| formula | symmetry | case | functional | remark | result |
|---|---|---|---|---|---|
| PtCu2 | P-3m1 | (10-10) surface, 6.9 Å film | HSE12s | - | N(E) within ~0.2 eV of E<sub>F</sub> 0.333 states/eV per atom |
| (110) RuCuAl<sub>3</sub> surface | I4mm, #107 | 6.6-Å-thick slab | MVS | - | N(E) within ~0.2 eV of E<sub>F</sub> 0.349 states/eV per atom |
| CsTl<sub>2</sub>NbSe<sub>4</sub> | I-42m, #121 | - | DFT-LDA | - | calculated band-gap energy 2.16 eV |
| In<sub>3</sub>Al<sub>5</sub>P<sub>8</sub> | R3m, #160 | neutral vacancy on the phosphorus sublattice (site 3 of 8), simulation box of 48 atoms | HSE06 hybrid DFT | doubtful | calculated largest E<sub>g</sub> near the Fermi energy 0.691 eV; net spin magnetic moment per cell 1 μB |
| Ag12Zn3Al | P4/mmm | neutral Zn vacancy (site 1 of 2), 32-atom cell, from the pure elements | MACE-MPA-0 (machine-learned potential) | - | defect formation enthalpy ΔH<sub>f</sub> 0.79 eV |
| BaCuN | P42/mmc | Ag substituting for Cu, 1 in 8 | HSE12s+SOC | - | calculated largest E<sub>g</sub> near the Fermi energy 0.281 eV; calculated ε(lowest unoccupied) − ε(highest occupied) 0.281 eV |
| Ti<sub>4</sub>RhCo | P4/mmm, #123 | - | HISS | - | N(E) within ~0.2 eV of E<sub>F</sub> 0.439 states/eV per atom; degree of spin polarisation around E<sub>F</sub> 14.75 %; highest spin moment of any atom 1.667 μB |
| Zr<sub>3</sub>NbS<sub>8</sub> | R-3m, #166 | neutral interstitial sulfur, 24 atoms per supercell, pure elements as reference | r2SCAN+rVV10 | doubtful: it includes the strain energy of another functional's geometry | defect formation enthalpy ΔH<sub>f</sub> 0.88 eV |
| calcium wolframate | C2/c, #15 | calcium-site barium, 1/4 substitution | BEEF-vdW | - | energy of substitution 0.32 eV |
| GaGe<sub>2</sub>Bi | - | (110) slab, thickness of about 8 Å, with substitution of the outermost Bi by Sn | r2SCAN meta-GGA | - | electron work function 4.50 eV |
| (010) Nb<sub>2</sub>WRuO<sub>8</sub> surface | Cmmm, #65 | 10.3-Å-thick slab | r2SCAN+rVV10 | - | E<sub>surf</sub> 1.49 J m-2 |
| FeNi6Zn | P4/mmm | neutral Ni vacancy (next to 4 Fe and 8 Ni), 32-atom cell, from the pure elements | SevenNet-l3i5 (machine-learned potential) | - | defect formation enthalpy ΔH<sub>f</sub> 1.34 eV |